First-principles data

crystal & space group & case & functional & remark & result \\
\hline
amorphous ternary oxide containing gallium and zinc in a mole ratio of 1 to 1 & - & Ga atom (neighbours O at 1.82, 1.83, 1.84 and 1.88 Å; nearest metal Zn at 2.99 Å; 4.72 Å from the defect) at an O vacancy (charge +1; the missing O was bonded to 3 Ga; nearest metals Ga at 1.8 Å, Ga at 2.0 Å, Ga at 2.1 Å, Zn at 3.3 Å and Zn at 3.6 Å) & DFT (r2SCAN) & a learned potential made the glass; this form is never the stable one in HSE06 & s-like net spin within the atom's PAW radius 0.004 electrons; atomic p spin population (PAW sphere) 0.003 electrons; local d spin magnetization in the PAW sphere 0.001 electrons \\
the Rh adatom on Al-terminated CsCl-type RhAl(210) & - & ideal cut, lowest-energy termination & r²SCAN + transition-state theory with r²SCAN vibrations & this method missed its lab check on pure metals' adatoms; a lower path may exist; uses lower magnetic states in which it wasn't relaxed & log10 D_defect (cm²/s) at 300 °C, ⊥ [001] -23.0; log10 of the surface mass-transport diffusivity δD (cm³/s) at 100 °C across [001], stoichiometric crystal -50.5; log10 of the surface mass-transport diffusivity δD (cm³/s) at 300 °C across [001], stoichiometric crystal -35.7; log10 of the surface mass-transport diffusivity δD (cm³/s) at 400 °C across [001], stoichiometric crystal -31.6 \\
stack of monoclinic HfO2(010) between Pt(111) electrodes & - & interface 2 & DFT (PBEsol) & one small model of the interface; the same calculation in HSE06 failed its lab check & barrier for electron emission from the metal Fermi level to the oxide conduction band edge 1.79 eV \\
Rh(CH2CHCH2)3* → Rh(CH2CHCH2)2(CH2CHCH)* + H* on Rh(111) with 5.1 × 10¹⁴ H atoms/cm² present beforehand & - & 1.57 nm² cell & harmonic transition-state theory on RPBE//rev-vdW-DF2 & may be too fast, as any rise to the separated fragments isn't counted; the reactant is unbound in this method, so this means little & log10(k_f/s⁻¹) at 200 °C 5.5; log10(k_f/s⁻¹) at 300 °C 6.7; log10(k_f/s⁻¹) at 400 °C 7.6 \\
gaseous Co(CH3)(CO)2 & - & - & ωB97X-D3(BJ) & - & electric dipole moment 2.02 D \\
Si DB backed by three Si atoms near the Si(001)/Si2N2O interface & - & 1.0 Å into the Si from interface 2, total charge +1, reaction: Si-H + H in a bond of the channel → bare Si + H2 & HSE06 + transition-state theory with a kT/h prefactor & one path at one site in one model; the H2 is bound to the site; this method missed its lab check & log10 k_r (s⁻¹, ZPE-corrected, T = 125 °C) 9.9; log10 k_r (s⁻¹, ZPE-corrected, T = 400 °C) 11.4 \\
antipolar Pbca ZrO2 (100) slab in vacuum (2 cation layers) & - & indexed on a 10.1 × 5.3 × 5.1 Å cell, bare & r²SCAN+rVV10 & not checked against measurements & mean bond distance from surface O to its 2 nearest-neighbor cations 1.97 Å; average q_Bader of surface O bound to 2 cations -1.21 e; mean bond distance from surface O to its 4 nearest-neighbor cations 2.20 Å; average q_Bader of surface O bound to 4 cations -1.35 e \\
elemental silicon & - & Hf in an interstitial position, charge +2, spin 1, about C3v symmetry, nucleus: Si with 4 Si at 2.35 to 2.36 Å, 5.96 Å from the atom with the most spin, mean of 3 alike & hybrid DFT (HSE06) & the ground state is unsure; the isotropic part lacks core polarization & isotropic hyperfine interaction with the ²⁹Si nucleus -6.46 MHz; ²⁹Si anisotropic hyperfine parameter b (with A∥ = a + 2b) -0.29 MHz \\
the reactant complex of the gas-phase protolysis AlF3 + HCl → AlClF2 + HF & - & singlet & ωB97M-V//ωB97X-D3(BJ) & not checked against measurements & enthalpy change from the free reactants at 298 K -48.4 kJ mol⁻¹ \\
otherwise hydrogen-covered silicon (110) surface & - & reaction Si2H6(g) → Si2H5* + H* (dissociative adsorption) at two bonded surface atoms (bare Ge and bare Ge), 1.25 nm² cell & transition-state theory on rev-vdW-DF2//r²SCAN+rVV10 & r2SCAN+rVV10 missed its lab check on barriers & lg(k/s⁻¹), adsorbed state → TS, at 800 °C 8.6; lg(k/s⁻¹), adsorbed state → TS, at 1000 °C 9.1 \\
cadmoselite (cadmium(II) selenide) & - & H in an interstitial position & r²SCAN+rVV10 & - & d_min(H–Se), q = +1 1.49 Å \\
MgO & Fm-3m & interstitial Fe, charge +2, 4 unpaired electrons, no free-carrier scattering & PBEsol (partly with r²SCAN force constants) + T-matrix and Boltzmann transport & the same calculation in r2SCAN missed its lab check on dopants that give free carriers; the defect's scattering is probably a little low; leaves out scattering by the defect's spin or reorientation & phononic thermal conductivity at 300 K with 1 × 10¹⁷ defects per cubic centimeter 54.2 W/(m·K); lattice thermal conductivity at 300 K for a defect concentration of 1 × 10¹⁸ cm⁻³ 53.7 W/(m·K); κ_ph (T = 300 K, n_def = 1 × 10¹⁹ cm⁻³) 49.5 W/(m·K); phononic thermal conductivity at 300 K with 1 × 10²⁰ defects per cubic centimeter 31.1 W/(m·K); lattice thermal conductivity κ_L (300 K, 1e21 defects/cm³) 11.0 W/(m·K) \\
interstitial H in amorphous In-Si oxide (In:Si = 5:1) & - & charge -1, as a hydroxyl whose O is bonded to Si at 1.67 Å, In at 2.24 Å, with the next O 1.74 Å from H & DFT (r2SCAN) & a learned potential made the glass; this method's wavenumbers just missed their lab check & harmonic O-H stretching frequency 2957 1/cm; O–H distance 1.004 Å; Bader atomic charge of H 0.66 e \\
elemental ruthenium & P6_3/mmc, No. 194 & randomly distributed O interstitials, 6.2 per 100 lattice sites & DFT (PBEsol) & - & Fermi-level DOS per atom 0.79 states/(eV atom) \\
the reaction SiCl3* → SiCl2* + Cl* on Si-terminated Mo3Si(110) & - & - & RPBE//rev-vdW-DF2 & - & intrinsic activation energy of the surface step, from the adsorbed reactant 0.45 eV \\
amorphous-phase InGaZnO4 & - & O atom (bonded to 2 In and 1 Ga; 3.06 Å from the defect) at an O vacancy (charge 0; the missing O was bonded to 1 In and 2 Ga; nearest metals Ga at 1.6 Å, Ga at 1.8 Å, In at 2.3 Å, Zn at 2.9 Å and Zn at 3.0 Å) & HSE06 on r²SCAN geometries & such values missed their lab check; a learned potential made the glass & ¹⁷O C_Q 4.62 MHz \\
the gas-phase dissociative ionization e⁻ + PH2(OiPr) → PH(OiPr) + H⁺ + 2 e⁻ & - & - & PBE0-D3(BJ)//ωB97X-D3(BJ) & not checked against measurements & thermochemical onset at 0 K 16.76 eV \\
bare Mo(110) surface & - & reaction MoO2Cl2 → MoOCl2* + O* at a full inhibitor layer of hexafluoroacetylacetone (enol) (bound by Hhfac → C5HO2F6* + ½ H2; 2.6 per nm²), 1.54 nm² cell, gas at 10 Pa & transition-state theory on optB88-vdW//r²SCAN+rVV10 & not checked against measurements; from a constrained structure, not a true saddle; other bonds change too; the inhibitors move aside, over an unknown barrier; the rate leaves out the wait in a deeper state, so may be far too fast; the top may be a constrained point on the way into the layer; with estimated vibrations & log10 of the site-normalised net rate (s⁻¹) at 250 °C, parallel reactions not considered -8.5; log10 of the site-normalised net rate (s⁻¹) at 400 °C, parallel reactions not considered -6.7; log10 of the site-normalised net rate (s⁻¹) at 550 °C, parallel reactions not considered -5.5 \\
alpha-quartz SiO2 & P3221 & Ir on Si's site & DFT (r2SCAN) & the spin is unsure & on-site magnetic moment of Ir in the +2 charge state, integrated over the PAW sphere 0.47 μB; on-site magnetic moment of Ir in the 0 charge state, integrated over the PAW sphere 1.83 μB; on-site magnetic moment of Ir in the -1 charge state, integrated over the PAW sphere 1.38 μB; on-site magnetic moment of Ir in the -2 charge state, integrated over the PAW sphere 0.76 μB; on-site magnetic moment of Ir in the -4 charge state, integrated over the PAW sphere 0.78 μB \\
N adatom on the S side of free-standing monolayer Janus 2H-MoSSe & - & - & hybrid DFT (HSE06) & the same atoms are lower as another defect; such sites, shapes and spins missed their lab check & μ_spin, net, at charge +1 0.0 μB; shortest N–S bond length, charge state +1 1.57 Å; Bader (QTAIM) charge of the N atom, q = +1 -1.35 e; μ_spin, net, at charge 0 1 μB; shortest N–S bond length, charge state 0 1.59 Å; Bader (QTAIM) charge of the N atom, q = 0 -1.42 e \\
α-Al2O3 & R-3c & N on O's site & r²SCAN with HSE06 band edges & the host's gap may be too narrow; this method missed its lab check & charge-state transition level (+/0) referenced to the VBM 1.40 eV; charge-state transition level (+/0) under the CBM 6.71 eV; charge-state transition level (0/-) referenced to the VBM 3.15 eV; charge-state transition level (0/-) under the CBM 4.96 eV \\
gas-phase reaction InMe2(dmp) → InMe(dmp) + Me & - & dmp: 3-dimethylaminopropyl & a collision-limit estimate on CCSD(T)//PBE0-D3(BJ) & not checked against measurements & log10 of the upper limit to the high-pressure-limit rate constant (s⁻¹) at 200 °C -12.2; log10 of the upper limit to the high-pressure-limit rate constant (s⁻¹) at 300 °C -6.9; log10 of the upper limit to the high-pressure-limit rate constant (s⁻¹) at 400 °C -3.2 \\
HfO2(-111) (monoclinic, hydroxylated, 2.3 terminal OH nm⁻² + 2.3 bridging OH nm⁻²) & - & C atom (bonded to 3 H and S) of intact adsorbed MeSH, coverage 0.76 per nm² & HSE06 ΔSCF on r²SCAN+rVV10 geometries & not checked against measurements & core-level C 1s binding-energy shift (relative to C bonded to 3 H and S in gaseous MeSH) -1.09 eV \\
gaseous Ta(NH2)3 & - & name: triamidotantalum & ωB97X-D3(BJ) & - & vibrational zero-point energy 1.974 eV \\